Ta3W2Mo3 (Pmmm)
functional: r²SCAN
minimum Ta–Mo interatomic distance: 2.76 angstrom
minimum W–Mo interatomic distance: 2.76 angstrom
minimum Ta–W interatomic distance: 2.77 angstrom

MgHfNi2 (P4/mmm)
functional: r²SCAN
minimum Hf–Ni interatomic distance: 2.65 angstrom
minimum Mg–Ni interatomic distance: 2.76 angstrom

Pt3Ni2Fe (Cmmm)
functional: r²SCAN
minimum Fe–Pt interatomic distance: 2.61 angstrom
minimum Ni–Pt interatomic distance: 2.61 angstrom

InZn2Ni8 (C2/m)
functional: r²SCAN
shortest Ni–Ni bond length: 2.39 angstrom
minimum Ni–Zn interatomic distance: 2.47 angstrom
minimum Ni–In interatomic distance: 2.57 angstrom

RbAs4F13 (I-4)
functional: r²SCAN
minimum As–F interatomic distance: 1.75 angstrom
minimum Rb–F interatomic distance: 2.84 angstrom

SrPd2Ga2 (P4/nmm)
functional: r²SCAN
minimum Pd–Ga interatomic distance: 2.53 angstrom
minimum Sr–Pd interatomic distance: 3.32 angstrom

Al2NbTi3N2 (P3m1)
functional: r²SCAN
minimum Ti–N interatomic distance: 2.06 angstrom
minimum Nb–N interatomic distance: 2.19 angstrom
minimum Ti–Al interatomic distance: 2.82 angstrom

Er2SmCs3Se6 (C2/m)
functional: r2SCAN+rVV10
minimum Er–Se interatomic distance: 2.86 angstrom
minimum Sm–Se interatomic distance: 2.93 angstrom
minimum Cs–Se interatomic distance: 3.53 angstrom

Fe5Ti3 (P4/mmm)
functional: r²SCAN
shortest Fe–Fe bond length: 2.49 angstrom
minimum Ti–Fe interatomic distance: 2.58 angstrom

Rb3Tl3ZnF8 (R-3m)
functional: r²SCAN
minimum Zn–F interatomic distance: 2.08 angstrom
minimum Rb–F interatomic distance: 2.73 angstrom
minimum Tl–F interatomic distance: 2.73 angstrom

Sn3Ti12Zr (Pmmm)
functional: r²SCAN
shortest Ti–Ti bond length: 2.57 angstrom
minimum Ti–Sn interatomic distance: 2.91 angstrom
minimum Zr–Ti interatomic distance: 2.92 angstrom

Hg2LiRbBr6 (P1)
functional: r2SCAN+rVV10
minimum Li–Br interatomic distance: 2.56 angstrom
minimum Hg–Br interatomic distance: 2.58 angstrom
minimum Rb–Br interatomic distance: 3.38 angstrom

C7H4F2O2 (P21/c)
functional: r2SCAN+rVV10
minimum H–O interatomic distance: 1.02 angstrom
minimum C–H interatomic distance: 1.08 angstrom
minimum C–O interatomic distance: 1.23 angstrom
minimum C–F interatomic distance: 1.33 angstrom
shortest C–C bond length: 1.38 angstrom

Y2Cu2O5 (C2/m)
functional: r2SCAN+U
minimum Cu–O interatomic distance: 1.88 angstrom
minimum Y–O interatomic distance: 2.26 angstrom

Ga5Zn3Ca2 (P-4m2)
functional: r²SCAN
minimum Zn–Ga interatomic distance: 2.45 angstrom
shortest Zn–Zn bond length: 2.55 angstrom
shortest Ga–Ga bond length: 2.61 angstrom
minimum Ca–Zn interatomic distance: 3.17 angstrom

Al3V2Ti3 (Immm)
functional: r²SCAN
minimum Ti–V interatomic distance: 2.62 angstrom
minimum V–Al interatomic distance: 2.66 angstrom
minimum Ti–Al interatomic distance: 2.72 angstrom